Computed values

| Formula | Method | Remark | ES − ET [kJ mol⁻¹] |
|---|---|---|---|
| gaseous Mo(SiH3)Br3 | r2SCAN-D4//ωB97X-D3(BJ) | the singlet is spin-contaminated, so the true gap may be twice this | 38.1 |